Simulation summary

Crystal  Space group  Case  Theory  Remark  Result  expt.
Al$_{3}$NSb$_{2}$  P3m1, #156  same cell size and shape as Al$_{3}$NAs$_{2}$  revPBE  -  average DOS within approximately ±0.2 eV of the Fermi level 0.302 states/eV per atom  -
Ni2Cu2N  P4/mmm  +1.6% uniaxial strain along [110]  r2SCAN+rVV10  -  max. atomic spin moment m$_{s}$ 0.536 μ_B  -
LiMgGa$_{2}$Ge$_{2}$ (lithium magnesium gallium germanide)  P3m1, #156  -  DFT-r2SCAN  doubtful: it includes the strain energy of another functional's geometry  formation energy from the elements -0.14 eV per atom  -
Mn-Fe-Co compound MnFeCo  I4mm, #107  uniaxial strain ∥ [100]: +1%  DFT-PBE  -  total magnetic moment per atom 2.06 μB per atom  -
BiSbSeTe$_{2}$  -  freestanding sheet  HSE06@PBE  -  theoretical bandgap energy 1.09 eV  -
Mn-Fe-Co-Ni compound Mn$_{2}$Fe$_{2}$CoNi$_{3}$  P4mm, #99  under biaxial strain of +1.5% in the (001) plane  DFT-PBEsol  -  unit-cell edge length a 2.469 Å; lattice parameter c 13.95 Å; density 8.915 g/cm³; nearest-neighbor distance averaged over all atoms 2.446 Å; d$_{min}$(Fe–first shell) 2.469 Å; d$_{max}$ from Fe to its first coordination shell 2.493 Å  -
ordered Ge$_{1.5}$Si$_{1.5}$N$_{4}$  Imm2, #44  -  DFT-PBE  -  formation energy from the elements -0.37 eV per atom  -
Co3Au3Sn2  R-3m  -  DFT (LDA)  -  average DOS within approximately ±0.2 eV of the Fermi level 1.004 states/eV per atom; spin polarization ratio near the Fermi energy -53.44 %; max. atomic spin moment m$_{s}$ 1.504 μ_B  -
Ga$_{2}$Sc$_{8}$AlYN$_{12}$  C2/m, #12  -  DFT-PBEsol  -  average volume per atom 10.9 Å3/atom  -
Sr2CuO4  I4/mmm  -1.5% uniaxial strain along [001]  DFT (LDA)  -  unit-cell edge length a 3.807 Å; lattice parameter c 11.89 Å; density 5.836 g/cm³; nearest-neighbor distance averaged over all atoms 2.030 Å; d$_{min}$(Cu–first shell) 1.876 Å; d$_{max}$ from Cu to its first coordination shell 1.904 Å  unstrained Sr2CuO4 (I4/mmm): a = 3.795, c = 12.507 Å (oxygen content 4-δ)
Sr$_{3}$AlNbO$_{7}$ (strontium aluminum niobium oxide)  I4mm, #107  under biaxial strain of +0.5% in the (001) plane  MACE-MPA-0 (machine-learned potential)  -  energy difference ΔE with respect to the unstrained lattice 0.388 meV atom⁻¹; direction-averaged in-plane stress σ$_{ip}$ (positive for tension) 0.906 GPa  -
ordered In$_{0.5}$Ga$_{1.5}$O$_{3}$  Cm, #8  uniaxial strain ∥ [100]: -3%, transverse dimensions constant  vdW-DF2  -  energy difference ΔE with respect to the unstrained lattice 5.927 meV atom⁻¹; stress along the uniaxial loading direction (positive for tension) -4.964 GPa  -